Calculated properties

a-In-Sn-O (In:Sn = 9:1) containing an H_i defect, charge -1, as a hydroxyl whose O is bonded to In at 2.17 Å, In at 2.20 Å, In at 2.50 Å, with the next O 1.72 Å from H by DFT-r2SCAN (remark: a learned potential made the glass; this method's wavenumbers just missed their lab check) => harmonic O–H stretch wavenumber 3147 1/cm, O–H distance 0.991 Å, q_Bader(H) 0.60 e
a-In-Mg-O (In:Mg = 5:1) containing an H_i defect, charge +1, as a hydroxyl whose O is bonded to Mg at 2.12 Å, In at 2.17 Å, In at 2.28 Å, with the next O 2.31 Å from H by DFT-r2SCAN (remark: a learned potential made the glass; this method's wavenumbers just missed their lab check) => harmonic O–H stretch wavenumber 3656 1/cm, O–H distance 0.971 Å, q_Bader(H) 0.59 e
a-In-W-O (In:W = 5:1) containing an H_i defect, charge +1, as a hydroxyl whose O is bonded to In at 2.17 Å, In at 2.23 Å, In at 2.26 Å, with the next O 1.75 Å from H by DFT-r2SCAN (remark: a learned potential made the glass; this method's wavenumbers just missed their lab check) => harmonic O–H stretch wavenumber 3461 1/cm, O–H distance 0.977 Å, q_Bader(H) 0.62 e
interstitial H in amorphous In-Ga-Mg-O with an In:Ga:Mg atomic ratio of 1:1:1, charge +1, as a hydroxyl whose O is bonded to Ga at 1.92 Å, In at 2.30 Å, In at 2.38 Å, with the next O 1.72 Å from H by DFT-r2SCAN (remark: a learned potential made the glass; this method's wavenumbers just missed their lab check) => harmonic O–H stretch wavenumber 3087 1/cm, O–H distance 0.999 Å, q_Bader(H) 0.63 e